trigonal Cd3ZnS2Te2 (P3m1), at 6 gigapascals; Stillinger-Weber (force field); minimum optical phonon frequency ω_min at the Γ point (imaginary modes negative): 45.12 cm-1
AgGeSeS2 (C2/m); rVV10; minimum optical phonon frequency ω_min at the Γ point (imaginary modes negative): 25.46 cm-1
Ti3Nb2Cu (P4/mmm); HSE06; calculated E_gap: 0.00 eV
cubic BaSrIrNiO6 (F-43m); HSE06 (remark: doubtful: the cell and its end members may not have kept one structure); energy of mixing ΔE_mix (reference states: Ba2IrNiO6 and Sr2IrNiO6, both in space group Fm-3m): 5.610 meV per atom